First-principles data

Compound  Space group  Theory  Result
Sb6SeTe8  C2/m  HISS  calculated min. direct gap 0.488 eV; hole conductivity effective mass (directional harmonic mean) 0.102 m_0
CaAg2GeS4  I222  hybrid DFT (HSE06)  calculated min. direct gap 1.745 eV